compound & space group & system & functional & volume [Å³ per atom] \\
\hline
NiBi2 & C2/m, #12 & (001) plane strained biaxially by -1.6% & PBE & 24.0 \\